Computed values

With DFT-PBEsol, we obtain for Ti2TaMo2 intermetallic in R-3m a C33 of 298.0 GPa, a C44 of 70.45 GPa, a direction-averaged Drude plasma frequency of 4.372 eV, a ħω_p,ab of 4.164 eV, an intraband plasma frequency ωp (E ∥ c) of 4.761 eV and a direction-averaged resistivity scaling figure of merit (ρ0λ) of 8.878 10⁻¹⁶ Ω m².
With DFT-PBEsol, we obtain for ordered In0.75Ga0.25Te0.25Se0.75 in Pm (remark: doubtful: it relaxed to a cell whose proportions differ from the given one's by over 8%) a vt (polycrystal) of 1.805 km s⁻¹ and a Debye temperature derived from elastic moduli of 201.5 K.